Simulation summary

We ran LAK with a full core hole on r2SCAN geometries on an O atom (neighbours Zn at 1.90 Å (which has 4 O), In at 2.08 Å (4 O), Zn at 2.16 Å (4 O), In at 2.23 Å (5 O); 3.98 Å from the defect) at an O vacancy (charge +2; the missing O was bonded to 3 In and 1 Zn; nearest metals In at 2.4 Å, In at 2.6 Å, Zn at 2.8 Å, In at 3.2 Å and Zn at 3.3 Å) in low-density non-crystalline InGaZnO4 (mass density 5.24 g/cm³) (remark: such values missed their lab check; a learned potential made the glass; includes a lasting rearrangement of the glass) and found that its shift in the O K-edge absorption threshold with respect to the same atom without the defect is 0.30 eV and its defect-induced shift of the same atom's O K-edge absorption centroid is -0.20 eV.